{"compound": "wurtzite gallium(III) nitride", "system": "Ni interstitial, charge +1, spin 1/2, about Cs symmetry, nucleus: Ga with 4 N at 1.90 to 2.04 Å and 1 Ni at 2.38 Å, 2.38 Å from the atom with the most spin", "method": "r2SCAN on HSE06 geometries", "remark": "the isotropic part lacks core polarization; in a test radical the isotropic part was over 25% off the all-electron value", "isotropic ⁶⁹Ga hyperfine coupling a [MHz]": -15.7, "axial ⁶⁹Ga hyperfine coupling b (A∥ = a + 2b) [MHz]": 3.85}